{"compound": "hexagonal Ti5Sn3", "space_group": "P6_3/mcm", "method": "PBEsol+DMFT at 600 K with a fixed double counting, paramagnetic", "paramagnet's gap by DMFT [eV]": 0.0, "mass enhancement by DMFT": 1.32, "electronic heat capacity coefficient γ by DMFT, per formula unit [mJ/(mol K²)]": 22.2, "largest instantaneous local moment along one axis by DMFT [μB]": 1.70, "paramagnet's largest lasting local moment along one axis by DMFT [μB]": 0.26}
{"compound": "monoclinic Zr2NiGe", "space_group": "P2_1/m", "method": "r2SCAN meta-GGA", "density [g/cm³]": 7.27, "energy above competing phases [meV/atom]": 44, "cohesive energy [eV/atom]": 5.68, "states at Fermi level [per eV per atom]": 0.79}
{"compound": "orthorhombic ThMnSi2", "space_group": "Cmcm", "method": "r2SCAN meta-GGA", "bulk modulus [GPa]": 102}
{"compound": "LaNiO2(O2)", "space_group": "P21/c", "method": "r2SCAN meta-GGA", "computed least direct gap [eV]": 0.89}
{"compound": "Ruddlesden–Popper Sr3Zr2O7", "space_group": "Cmc2_1", "method": "HSE06 hybrid DFT", "computed band gap [eV]": 5.33}
{"compound": "Sc5SbS4", "space_group": "Immm", "method": "r2SCAN meta-GGA", "volume [Å³ per atom]": 19.2}
{"compound": "rhombohedral Mn3SiC", "space_group": "R-3m", "method": "r2SCAN meta-GGA", "bulk modulus [GPa]": 98}
{"compound": "tetragonal Hg2SnSiAs4", "space_group": "I-4", "method": "r2SCAN+rVV10", "computed band gap [eV]": 0.00}
{"compound": "trigonal Mg3BiSb", "space_group": "P3m1", "method": "HSE06 hybrid DFT", "computed band gap [eV]": 0.42}
{"compound": "CuGe2As3", "space_group": "Cc", "method": "r2SCAN meta-GGA", "volume [Å³ per atom]": 22.0}
{"compound": "tetragonal CdBeS2", "space_group": "I-42d", "method": "derived from G₀W₀@HSE06", "widening of HSE06's gap by G0W0 [eV]": 0.64}
{"compound": "tetragonal Cu4MnSe4", "space_group": "I-42m", "method": "r2SCAN meta-GGA", "magnetic moment [μB per atom]": 0.35}
{"compound": "B31 rhodium monogermanide", "system": "(0 1 0) surface plane", "method": "r2SCAN meta-GGA", "work function [eV]": 4.61}
{"compound": "ReN2", "space_group": "P21/c", "method": "r2SCAN meta-GGA", "formation energy [eV per atom]": 0.03}
{"compound": "orthorhombic ordered Sr0.5Ca0.5F2", "space_group": "Cmc2_1", "method": "r2SCAN meta-GGA", "magnetic moment [μB per atom]": 0.00}
{"compound": "orthorhombic ScMn2B", "space_group": "Cmcm", "method": "r2SCAN meta-GGA", "density [g/cm³]": 5.28, "energy above competing phases [meV/atom]": 117, "cohesive energy [eV/atom]": 4.45, "states at Fermi level [per eV per atom]": 0.64}
{"compound": "Mn2VGe", "space_group": "Fm-3m", "method": "r2SCAN meta-GGA", "density [g/cm³]": 6.98, "energy above competing phases [meV/atom]": 0, "cohesive energy [eV/atom]": 4.00, "states at Fermi level [per eV per atom]": 0.25}
{"compound": "YSc5N6", "space_group": "C2/m", "method": "HSE06 hybrid DFT", "computed band gap [eV]": 0.95}
{"compound": "Pb2TiO(SeO3)2ClF", "space_group": "P21", "measured": "density 5.867 g/cm³ (monoclinic, calculated from X-ray cell)", "method": "r2SCAN+rVV10", "density [g/cm³]": 5.95, "energy above competing phases [meV/atom]": -9, "cohesive energy [eV/atom]": 4.54}
{"compound": "orthorhombic Ba2CdS3", "space_group": "Pnma", "system": "gap: G0W0, wavelength: 589, thickness: 500", "method": "r2SCAN with independent particles and G0W0's gap, at 589 nm", "refractive index at 589 nm, if that lies below the direct gap": 2.25, "birefringence at 589 nm, if that lies below the direct gap": 0.034}
{"compound": "cubic strontium monoxide", "space_group": "Pm-3m", "method": "r2SCAN meta-GGA", "magnetic moment [μB per atom]": 0.00}
{"compound": "beta-Ga2Se3", "space_group": "Cc", "measured": "Ga2Se3 (phase not stated): formation enthalpy -406 kJ/mol", "method": "r2SCAN+rVV10", "formation energy [eV per atom]": -0.69}
{"compound": "orthorhombic TiGeSi", "space_group": "Cmcm", "method": "r2SCAN meta-GGA", "density [g/cm³]": 5.42, "cohesive energy [eV/atom]": 4.86, "states at Fermi level [per eV per atom]": 0.278}
{"compound": "rhombohedral YIn3S6", "space_group": "R3", "measured": "YIn3S6 (orthorhombic, Pbam): density 4.38 g/cm³ (directly measured density)", "method": "r2SCAN meta-GGA", "density [g/cm³]": 4.49, "energy above competing phases [meV/atom]": 47, "cohesive energy [eV/atom]": 4.03}